Simulation summary

Formula; Space group; System; Theory; Remark; Result
BaSnS3; P3m1; -; PBEsol; doubtful; density of states within about 0.2 eV of the Fermi level 0.269 states/eV per atom
trigonal CoZnO₂; P3m1; biaxial ε_∥ = +1.5%, (0001) plane; TPSS; "not the ground state; doubtful"; "density of states within about 0.2 eV of the Fermi level 0.029 states/eV per atom; spin polarisation near the Fermi level -45.88 %"
Fe4Co3Pd; Cmmm; -; LDA; -; "density of states within about 0.2 eV of the Fermi level 1.096 states/eV per atom; spin polarisation near the Fermi level -72.58 %; largest spin moment on one atom 2.780 μB"
CoNiAl2; P4/mmm; -1.2% biaxial strain in the (100) plane; PBEsol; -; "density of states within about 0.2 eV of the Fermi level 0.599 states/eV per atom; mean Fermi velocity 3.698 10⁵ m/s; energy relative to the unstrained cell 2.187 meV/atom; mean in-plane stress, positive in tension -2.297 GPa"
CoRu2Ni; P3m1; -; LDA; -; "density of states within about 0.2 eV of the Fermi level 1.240 states/eV per atom; mean Fermi velocity 3.040 10⁵ m/s; spin polarisation near the Fermi level -15.16 %; largest spin moment on one atom 1.283 μB"
CoAg; P-6m2; -; r2SCAN; -; "density of states within about 0.2 eV of the Fermi level 0.509 states/eV per atom; mean Fermi velocity 5.442 10⁵ m/s; spin polarisation near the Fermi level -50.99 %; largest spin moment on one atom 2.091 μB"
monoclinic W₃GeSi₅; Cm; -; optB88-vdW; doubtful; density of states within about 0.2 eV of the Fermi level 0.112 states/eV per atom
trigonal SnSi₂Ge₃; P3m1; -0.5% uniaxial deformation along [11̄00]; PBEsol; -; "density of states within about 0.2 eV of the Fermi level 0.024 states/eV per atom; energy relative to the unstrained cell 0.209 meV/atom; uniaxial stress, positive in tension -0.535 GPa"
Sr2TiNbO6; P4/mmm; +0.75% shear strain between [110] and [001]; SCAN; -; density of states within about 0.2 eV of the Fermi level 0.214 states/eV per atom
rhombohedral ordered Ta₀.₅Nb₀.₅C; R3̄m; at the lattice parameters of TaMoC₂; PBEsol; -; "density of states within about 0.2 eV of the Fermi level 0.322 states/eV per atom; mean Fermi velocity 7.773 10⁵ m/s"
hexagonal CoCu; P6̄m2; -2.4% biaxial (112̄0) strain at constant perpendicular cell length; r2SCAN; -; "density of states within about 0.2 eV of the Fermi level 0.601 states/eV per atom; mean Fermi velocity 4.839 10⁵ m/s; spin polarisation near the Fermi level -54.90 %; largest spin moment on one atom 1.893 μB"
TiP-type ZrAs; P63/mmc; -; r2SCAN; -; density of states within about 0.2 eV of the Fermi level 0.302 states/eV per atom
cubic tin monoarsenide; Fm3̄m; at the lattice parameters of SnP; PBEsol; -; "density of states within about 0.2 eV of the Fermi level 0.274 states/eV per atom; mean Fermi velocity 16.37 10⁵ m/s"
orthorhombic Hf₃Zr₃Al₂N₂; Amm2; biaxial ε_∥ = +1.2%, (100) plane; PBEsol; -; "density of states within about 0.2 eV of the Fermi level 0.522 states/eV per atom; energy relative to the unstrained cell 4.034 meV/atom; mean in-plane stress, positive in tension 3.323 GPa"
monoclinic Ni₃Cu₃Sn₂; Pm; +3% biaxial (001) strain at constant perpendicular cell length; LDA; -; "density of states within about 0.2 eV of the Fermi level 0.530 states/eV per atom; energy relative to the unstrained cell 25.05 meV/atom; mean in-plane stress, positive in tension 9.653 GPa"
NiSbTe4; P2/m; +0.8% biaxial strain in the (010) plane; PBE+D3(BJ); -; "density of states within about 0.2 eV of the Fermi level 0.593 states/eV per atom; energy relative to the unstrained cell 1.094 meV/atom; mean in-plane stress, positive in tension 0.824 GPa"
tetragonal CuAl₄; I4/mmm; -; MS2; -; density of states within about 0.2 eV of the Fermi level 0.334 states/eV per atom
hexagonal close-packed zirconium; -; -; PBE; -; density of states within about 0.2 eV of the Fermi level 1.014 states/eV per atom
δ-AuSn; P63/mmc; -; WC; -; "density of states within about 0.2 eV of the Fermi level 0.326 states/eV per atom; mean Fermi velocity 11.45 10⁵ m/s"
GeGa2Te4; R-3m; +3% uniaxial strain along [0001]; rev-vdW-DF2; -; "density of states within about 0.2 eV of the Fermi level 0.385 states/eV per atom; energy relative to the unstrained cell 1.451 meV/atom"
AgPrH2; P-3m1; at 1.5 GPa; rev-vdW-DF2+U; -; "density of states within about 0.2 eV of the Fermi level 0.128 states/eV per atom; spin polarisation near the Fermi level 12.50 %; largest spin moment on one atom 1.917 μB"
trigonal AgCuSnBi; P3m1; -; rev-vdW-DF2; -; "density of states within about 0.2 eV of the Fermi level 0.410 states/eV per atom; mean Fermi velocity 8.200 10⁵ m/s"
trigonal CuCdGaO₃; P3m1; external pressure of 8 GPa; PBEsol; doubtful: the average over energy may be far from the value at the Fermi level itself, and can even change the other way; density of states within about 0.2 eV of the Fermi level 0.588 states/eV per atom
tetragonal SbTe₄; P4/mcc; at the lattice parameters of NbTe₄; PBE; doubtful; density of states within about 0.2 eV of the Fermi level 0.747 states/eV per atom
trigonal WReSSe₃; P3m1; -; MS2; -; density of states within about 0.2 eV of the Fermi level 0.464 states/eV per atom
orthorhombic Ti₃MoN₂; Imm2; -3% biaxial (100) strain at constant perpendicular cell length; r2SCAN; doubtful: the average over energy may be far from the value at the Fermi level itself, and can even change the other way; density of states within about 0.2 eV of the Fermi level 0.606 states/eV per atom
monoclinic Ni₃Sn₄; C2/m; -; PBEsol; -; density of states within about 0.2 eV of the Fermi level 0.447 states/eV per atom
RuPdGe2; P21; -; PBEsol; doubtful; density of states within about 0.2 eV of the Fermi level 0.173 states/eV per atom
tetragonal TaNiSi₂; I4/mmm; external pressure of 7.5 GPa; PBEsol; -; "density of states within about 0.2 eV of the Fermi level 0.715 states/eV per atom; mean Fermi velocity 3.106 10⁵ m/s"
trigonal palladium ditelluride; P3̄m1; -; PBEsol; -; "density of states within about 0.2 eV of the Fermi level 0.488 states/eV per atom; mean Fermi velocity 6.800 10⁵ m/s"
tetragonal Mo₂Al₂Cu; I4mm; -; PBE; -; density of states within about 0.2 eV of the Fermi level 0.659 states/eV per atom
NbC; Fm-3m; on the lattice of VC; LDA (VWN); -; "density of states within about 0.2 eV of the Fermi level 0.294 states/eV per atom; mean Fermi velocity 9.409 10⁵ m/s"